HSE06 hybrid DFT predicts that monoclinic Ag$_2$ZnSnS$_3$Te [Cm, No. 8] (remark: doubtful) has a harmonic average of the effective mass of holes over crystal directions of 0.381 m₀.
r2SCAN meta-GGA predicts that BeCdGe2As4 [I-4] has a harmonic average of the effective mass of holes over crystal directions of 0.133 m₀.
optB88-vdW gives BaSrSc2Te6 [Cm] (remark: doubtful) a harmonic average of the effective mass of holes over crystal directions of 0.617 m₀.
rMGGAC gives AgAu2PS4 [I-42m] (remark: doubtful) a harmonic average of the effective mass of holes over crystal directions of 1.359 m₀.
GGA-PBEsol gives Rb2NaLiZn2O4 [Cm] (remark: doubtful) a harmonic average of the effective mass of holes over crystal directions of 1.250 m₀.
r2SCAN meta-GGA predicts that K3YI6 [R-3] has a harmonic average of the effective mass of holes over crystal directions of 0.927 m₀ and a highest Gamma-point phonon wavenumber of the calculated cell of 156.8 cm^-1.
OFR2 gives tetragonal Ag$_2$RaSiS$_4$ [I-42m, No. 121] a harmonic average of the effective mass of holes over crystal directions of 0.560 m₀.
GGA-PBEsol gives trigonal Zn$_2$SeTe [P3m1, No. 156] a harmonic average of the effective mass of holes over crystal directions of 0.205 m₀, a Hill shear modulus of 25.12 GPa, a polycrystalline Young's modulus (Hill) of 65.57 GPa, a C$_{11}$ of 91.16 GPa and a C$_{12}$ of 41.59 GPa.
HLE17 gives CdMg3S3Se [Pmm2] (remark: doubtful) a harmonic average of the effective mass of holes over crystal directions of 0.820 m₀.
GGA-PBEsol gives monoclinic Sr$_5$ZnO$_6$ [C2/m, No. 12] (remark: doubtful: two programs disagree under PBEsol) a harmonic average of the effective mass of holes over crystal directions of 1.099 m₀.
BLYP gives trigonal Ba$_3$Ti$_2$SnO$_9$ [P-3m1, No. 164] a harmonic average of the effective mass of holes over crystal directions of 1.133 m₀.
HSE06 hybrid DFT predicts that BaSrAsBr [R3m] (remark: doubtful) has a harmonic average of the effective mass of holes over crystal directions of 1.457 m₀.
r2SCAN+D3(BJ)-ATM predicts that rhombohedral In$_4$Si$_3$GeO$_{14}$ [R-3m, No. 166] has a harmonic average of the effective mass of holes over crystal directions of 3.028 m₀, a highest Gamma-point phonon wavenumber of the calculated cell of 866.3 cm^-1 and a formation energy referenced to the Fd-3m phases of In$_2$Si$_2$O$_7$ and In$_2$Ge$_2$O$_7$ of -1.908 meV atom⁻¹.
HLE17 predicts that rhombohedral NaIrTe$_2$ [R3m, No. 160] has a harmonic average of the effective mass of holes over crystal directions of 0.669 m₀.
HLE17 predicts that monoclinic Ca$_4$O$_3$F$_2$ [C2/m, No. 12] (remark: doubtful) has a harmonic average of the effective mass of holes over crystal directions of 2.102 m₀.
GGA-PBEsol predicts that orthorhombic Cs$_2$Pb$_2$I$_3$Cl$_2$Br [Amm2, No. 38] has a harmonic average of the effective mass of holes over crystal directions of 0.194 m₀ and a highest Gamma-point phonon wavenumber of the calculated cell of 215.6 cm^-1.